ScTa5 in C2/m, monoclinic | MACE-MPA-0 (machine-learned potential) | bulk modulus: 140 GPa
AlLiPdSc in I-4m2, tetragonal | DFT (PBEsol) | bulk modulus: 98 GPa
NaAuTe in P63/mmc | DFT (r2SCAN) | bulk modulus: 36 GPa
AlLuTe4Zn in I-4, tetragonal | DFT (PBEsol) | bulk modulus: 26 GPa
Cd5Li4 in I4/mmm, tetragonal | PET-OMat-S (machine-learned potential) | bulk modulus: 32 GPa
Na2TiF6 in P-31m, on the lattice of Na2ZrF6 | PET-MAD-S 1.6 (machine-learned potential) | bulk modulus: 30 GPa
AgC2Rb in P4/mmm, tetragonal | DFT (PBEsol) | bulk modulus: 30 GPa
CsKOsO4 in I-4 | MACE-MPA-0 (machine-learned potential) | bulk modulus: 18 GPa
Hf8Si in I4/mmm | MACE-MPA-0 (machine-learned potential) | bulk modulus: 122 GPa
K2CdGe in Cmcm, on the lattice of K2CdSn | SevenNet-0 (machine-learned potential) | bulk modulus: 8 GPa
LiCdInTe2Se in P1, P1 order with 56% unlike pairs | PET-OMAD-S (machine-learned potential) | bulk modulus: 30 GPa
Al3Cu5 in P3m1, trigonal | EAM (force field) | bulk modulus: 80 GPa